DFT results

DFT-r2SCAN gives Ti6Ga2C(02-21) surface (P-3m1) a vacuum work function of 4.0 eV.
DFT-r2SCAN predicts that UNbC2 (R-3m) has a formation energy of -0.5 eV/atom.